[r2SCAN] RbInI4O12 (space group C2): effective mass of electrons = 1.63 mₑ
[mBEEF] trigonal Nb3Ru3Ge2Si (space group P31m, #157): density of states N(E) averaged over approximately EF ± 0.2 eV = 0.579 states/eV per atom
[MS0] LiAlS2 (space group I-42d): mean atomic volume = 19.6 Å³ per atom
[PET-OMAD-S (machine-learned potential)] rhombohedral CaY3Ga8 intermetallic (space group R3m, #160): Hill-averaged shear modulus GH = 48.18 GPa, E_Hill = 116.9 GPa, elastic constant C11 = 130.8 GPa, elastic constant C12 = 35.15 GPa, elastic constant C13 = 37.30 GPa, elastic constant C33 = 129.3 GPa
[r2SCAN] tetragonal TiTa4Cr5 intermetallic (space group P4/mmm, #123): compression modulus = 216 GPa
[LDA] trigonal rhenium tungsten zirconium sulfide ReWZr2S8 (space group P3m1, #156): density of states N(E) averaged over approximately EF ± 0.4 eV = 0.341 states/eV per atom
[PBEsol] tetragonal Co4IrNiAl6 intermetallic (space group P4mm, #99): magnetization M = 0.04 μB/atom
[PBEsol] tetragonal yttrium manganese nickel silicide Y2Mn3NiSi4 (space group P-4m2, #115): E_form = -0.73 eV atom⁻¹
[PBEsol] tetragonal WCo4Al5 intermetallic (space group P4/mmm, #123): mean atomic volume = 12.0 Å³ per atom
[evGW@r²SCAN] orthorhombic Li2CuTaSe2S2 (space group Fmm2, #42): calculated lowest direct bandgap = 2.677 eV
[rigid-ion Morse (force field)] ZnSiO3 ilmenite, (10-10) plane strained biaxially by +1%: E_strained − E_unstrained = 1.989 meV per atom, direction-averaged in-plane stress σip (positive for tension) = 3.409 GPa
[HSE06] HfFe4Co (space group F-43m): magnetization M = 2.08 μB/atom
[PBEsol] orthorhombic MnFe2Pb3 intermetallic (space group Cmmm, #65): volumetric mass density = 11.01 g/cm3, average nearest-neighbour interatomic distance = 2.682 angstrom, length of lattice vector a = 4.219 angstrom, unit-cell edge length b = 16.35 angstrom, unit-cell edge length c = 3.445 angstrom, mean bond length between the Pb site and its 12 nearest neighbours = 3.115 angstrom
[r2SCAN] tetragonal HfZr2Li3 intermetallic (space group I4/mmm, #139): mean atomic volume = 18.7 Å³ per atom
[rVV10] C2As4O4Se3 (space group C2/c): lowest q = 0 optical phonon frequency ν_opt (minus sign if imaginary) = -40.78 cm^-1
[SevenNet-l3i5 (machine-learned potential)] Ni6Al5Si (space group Cmmm): lowest q = 0 optical phonon frequency ν_opt (minus sign if imaginary) = 75.75 cm^-1